Simulation summary

compound	symmetry	system	theory	remark	result
barium zinc antimonide BaZn$_{2}$Sb$_{2}$	P$\bar{3}$m1	(11$\bar{2}$0)-oriented surface, 9.1 Å thick film	r2SCAN+SOC	-	EA 2.70 eV
Hf-Nb-Sn compound HfNb$_{2}$Sn	P2$_{1}$/m	(010)-oriented surface, 3.6 Å thick film	hybrid DFT (HSE06)	doubtful: it includes the strain energy of another functional's geometry	surface energy 2.05 J m-2
CsPdBr3	C2/c	-	DFT (r2SCAN)	doubtful	directional harmonic mean hole mass ⟨1/m$_{h}$*⟩⁻¹ 3.398 mₑ
manganese iron silicide MnFeSi$_{2}$	Fm$\bar{3}$m	Cu dopant on a Mn site, 1 in every 8 substituted	r2SCAN-L	-	DOS within ~0.4 eV of E$_{F}$ 0.615 states/eV per atom
Ca-Pt-In compound CaPt$_{2}$In	P6$_{3}$/mmc	(10$\bar{1}$0)-oriented surface, 7.9 Å thick film	mBEEF	-	work function 3.79 eV
GeSbTe	Pnna	-	DFT (r2SCAN)	-	calculated band gap E$_{g}$ 0.87 eV
Mg-Hf-Pd compound MgHf$_{2}$Pd$_{9}$	P4/mmm	neutral Pd vacancy defect (site 3 of 4), relative to the pure elements, supercell of 24 atoms	DFT (r2SCAN)	-	formation enthalpy 2.07 eV
CN$_{4}$NbTi$_{4}$	I4/mmm	neutral Ti antisite on the Nb site, 50-atom simulation cell	r2SCAN+SOC	-	DOS within ~0.4 eV of E$_{F}$ 0.409 states/eV per atom
BaCdOPo	P6$_{3}$mc	(11$\bar{2}$0)-oriented surface, 11.1 Å thick film	DFT (PBEsol)	-	calculated minimum vertical band gap 1.521 eV
BS$_{2}$SeY$_{4}$	Cmmm	-	hybrid DFT (HSE06)	-	formation enthalpy -1.81 eV per atom
zirconium titanium germanide Zr$_{2}$Ti$_{3}$Ge$_{4}$	P2$_{1}$/c	(010)-oriented surface, 6.9 Å thick film	DFT (PBEsol)	-	work function 3.39 eV
Au-Ag-Sn compound AuAg$_{2}$Sn$_{4}$	C2/m	-	DFT (r2SCAN)	-	DOS within ~0.2 eV of E$_{F}$ 0.364 states/eV per atom
Y3Cu2Al	P4/mmm	(110) surface, 9.7 Å film	OFR2	doubtful: it includes the strain energy of another functional's geometry	surface energy 1.17 J m-2
Co-Pt-Al compound Co$_{3}$Pt$_{2}$Al	P4/mmm	(110)-oriented surface, 7.6 Å thick film	PBEsol+DMFT	-	largest paramagnetic-state d-shell local moment at long times 1.875 μ_B; largest instantaneous d-shell magnetic moment 2.005 μ_B
HfMo2CrN4	Pm	neutral Cr-on-Hf antisite (site 2 of 2), 32-atom cell	BEEF-vdW	-	DOS within ~0.4 eV of E$_{F}$ 0.364 states/eV per atom; spin polarisation near the Fermi level -2.73 %; total spin moment m$_{s}$ of the cell 0.390 μ_B; maximum site-projected spin moment 2.357 μ_B
Ti2NbRh3	P4/mmm	(110) surface, 8.2 Å film	DFT-LDA	doubtful: it includes the strain energy of another functional's geometry	surface energy 2.43 J m-2